Computed values

CsCuUS4 in P21/m
functional: r2SCAN+rVV10
average atomic basin volume of cesium from Bader analysis: 35.2 Å3
average atomic basin volume of copper from Bader analysis: 12.2 Å3
average atomic basin volume of uranium from Bader analysis: 18.0 Å3
average atomic basin volume of sulfur from Bader analysis: 25.5 Å3

CrTeCl in P3m1
functional: r2SCAN+rVV10
average Cr Bader charge: 1.17 e
average Te Bader charge: -0.49 e
average Cl Bader charge: -0.68 e

VMoC in P3m1
functional: r2SCAN
CIE 1976 lightness: 78
a* value: -1
b*: -2
C*: 3

gamma-bismuth tungstate
functional: r2SCAN
6s orbital population per Bi atom (occupied states): 1.8
mean energy of the filled bismuth 6s states measured from the valence band edge: -7.89 eV
6p orbital population per Bi atom (occupied states): 1.3
mean energy of the filled bismuth 6p states measured from the valence band edge: -3.30 eV
5d orbital population per W atom (occupied states): 3.1
mean energy of the filled tungsten 5d states measured from the valence band edge: -4.51 eV

Ba3Fe2PtO9 in P-3m1
functional: r2SCAN+U
Fe–O nearest-neighbor distance: 1.94 Å
Pt–O nearest-neighbor distance: 1.97 Å
Ba–O nearest-neighbor distance: 2.85 Å

Ba2Y2Zn8O13 in Cm
functional: r2SCAN
Zn–O nearest-neighbor distance: 1.86 Å
Y–O nearest-neighbor distance: 2.10 Å
Ba–O nearest-neighbor distance: 2.68 Å

NaLa(CO3)2 in Pmc21
functional: r2SCAN shifted to the HSE06 gap
direct-transition absorption onset at α = 1 × 10⁴ cm⁻¹: 6.97 eV
computed E_onset − Eg: 0.34 eV
direct-transition absorption onset at α = 10 × 10⁴ cm⁻¹: 7.33 eV
α_direct at λ = 589 nm: 0.00 per μm
ideal PCE at 0.5 μm absorber thickness (direct transitions only): 0.0 %

FrHgCl2 in I4mm
functional: r2SCAN+rVV10 shifted to the HSE06 gap
computed E_onset − Eg: 0.02 eV
direct-transition absorption onset at α = 10 × 10⁴ cm⁻¹: 2.12 eV
α_direct at λ = 589 nm: 9.9 per μm
ideal PCE at 0.5 μm absorber thickness (direct transitions only): 29.2 %

Pu3Pb in Pm-3m
functional: r2SCAN
average atomic basin volume of plutonium from Bader analysis: 25.9 Å3
average atomic basin volume of lead from Bader analysis: 33.9 Å3

Li2CoO3 in C2/m
functional: r2SCAN+U shifted to the HSE06 gap
direct-transition absorption onset at α = 1 × 10⁴ cm⁻¹: 2.87 eV
computed E_onset − Eg: 0.05 eV
direct-transition absorption onset at α = 10 × 10⁴ cm⁻¹: 3.20 eV
α_direct at λ = 589 nm: 0.00 per μm
ideal PCE at 0.5 μm absorber thickness (direct transitions only): 6.0 %

Na3Np3GeS8 in R-3m
functional: r2SCAN shifted to the HSE06 gap
n⊥c (λ = 589 nm): 2.38
refractive index n in the crystallographic c direction at λ = 589 nm: 2.35

Cs4U2V2O13 in Pmmn
functional: r2SCAN shifted to the HSE06 gap
direct-transition absorption onset at α = 1 × 10⁴ cm⁻¹: 4.34 eV
computed E_onset − Eg: 0.37 eV
direct-transition absorption onset at α = 10 × 10⁴ cm⁻¹: 4.44 eV
α_direct at λ = 589 nm: 0.00 per μm
ideal PCE at 0.5 μm absorber thickness (direct transitions only): 0.0 %

Sc4IrPd2Sn in R-3m
functional: r2SCAN
atomic volume: 18.7 A^3/atom

Rb3K3SrI8 in R-3m
functional: r2SCAN shifted to the HSE06 gap with spin–orbit coupling
static index of refraction (electronic only): 1.71
high-frequency dielectric constant ε∞: 2.93
refractive index at a wavelength of 589 nm: 1.75
birefringence Δn at long wavelengths: 0.002
birefringence at 589 nm: 0.003
constringence: 26

Sr2ErGaS5 in Cmc21
functional: HSE06
remark: 4f levels left out
computed VBM–CBM gap: 2.88 eV

Ca4FeO5 in C2/m
functional: r2SCAN+U
atomic volume: 13.0 A^3/atom